DFT results

DFT (r2SCAN) predicts that tetragonal FeMoPt2 [I4/mmm] has a Vzz(Mo) of -0.69 ×10²¹ V/m², a size of the Mo NMR quadrupolar coupling CQ of 0.369 MHz and a Mo NQR frequency ν_NQR (highest line) of 0.111 MHz. DFT (r2SCAN) gives TaN on BAs(110) an interfacial energy σ of 1.02 J m⁻². r²SCAN+rVV10 predicts that the 197Au nuclear gamma resonance (NGR) spectrum of tetragonal AuKTe2 [P4/mbm] has a Mössbauer quadrupole splitting of gold of 2.85 mm/s, a Vzz(Au) of 26.5 ×10²¹ V/m² and a η of the EFG at Au of 0.29. DFT (r2SCAN) predicts that the 193Ir nuclear gamma resonance (NGR) spectrum of orthorhombic IrRhSn4Sr2 [Amm2] has a Mössbauer quadrupole splitting of iridium of -1.76 mm/s, a Vzz(Ir) of -11.2 ×10²¹ V/m² and a η of the EFG at Ir of 0.30.